Calculations on a monovacancy in Si (charge -1, spin 1/2, about C2v symmetry, nucleus: Si with 4 Si at 2.36 to 2.40 Å, 2.4 Å from the atom with the most spin, mean of 2 alike) with DD-PBE0 on HSE06 geometries (remark: not the lowest state that a search found; the ground state is unsure; the isotropic part lacks core polarization) yield a Si-29 contact hyperfine constant of -35.8 MHz and an anisotropic ²⁹Si hyperfine constant b (A∥ = a + 2b) of -5.42 MHz.